GGA-PBEsol gives site-exchange disorder in Mo3Al (Pm-3n, cubic) (long-range order parameter 0.00, where 1 is ordered and 0 random) a ρ of 8.57 g/cm3 and a volumetric strain with respect to the ideal crystal with an equal number of sites (error bar of at least 0.5 percentage points) of 3.2 %.

r²SCAN+rVV10 predicts that wurtzite Zn0.67Mg0.33O with Se on 2.08% of the anion sites (stress-free, one quasi-random Zn32Mg16O47Se cell) has a mass density of 4.825 g/cm3, an effective polar phonon frequency normal to the c axis of 435 cm⁻¹ and an effective polar phonon frequency parallel to c of 400 cm⁻¹.

r²SCAN+rVV10 gives Pr-substituted m-phase HfO2 (P21/c) with a Pr cation fraction of 6.25% and a compensating O-vacancy fraction of 1.56% (stress-free, one quasi-random Hf30Pr2O63 cell) a mass density of 9.921 g/cm3 and an effective polar phonon wavenumber of 334 cm⁻¹.

r²SCAN+rVV10 predicts that Al0.75Sc0.25N (wurtzite), Y content 16.7% of cation sites ((0001) film at +1% biaxial strain, one quasi-random Al28Sc12Y8N48 cell) has a mass density of 3.742 g/cm3, an effective polar phonon frequency normal to the c axis of 553 cm⁻¹ and an effective polar phonon frequency parallel to c of 430 cm⁻¹.